First-principles data

a-InGaZnO4, O atom (bonded to 2 In and 1 Ga; 2.93 Å from the defect) at an O vacancy (charge 0; the missing O was bonded to 2 In and 2 Ga; nearest metals In at 1.6 Å, Ga at 2.0 Å, Ga at 2.4 Å, In at 2.6 Å and Zn at 2.9 Å) / HSE06 on r²SCAN geometries (remark: such values missed their lab check; a learned potential made the glass) / ¹⁷O quadrupolar coupling constant C_Q: 4.30 MHz